Simulation summary

[r2SCAN+rVV10] YAlSe3 [Cmc21], at 600 K: lattice contribution to the thermal conductivity parallel to a = 3.3 W/(m K), lattice thermal conductivity along the b axis = 0.42 W/(m K), LTC along the c-axis = 1.9 W/(m K)
[r2SCAN+rVV10] BaAl2Te2Se2 [Cccm], at 600 K: lattice thermal conductivity κL = 0.76 W/(m K), lattice thermal conductivity without isotope scattering = 0.77 W/(m K), κ_lat (grain size 100 nm) = 0.65 W/(m K), lattice thermal diffusivity = 0.61 mm²/s, isochoric heat capacity Cv = 1.26 MJ/(m³ K), heat-capacity-weighted anharmonic phonon linewidth as a percentage of frequency = 4.1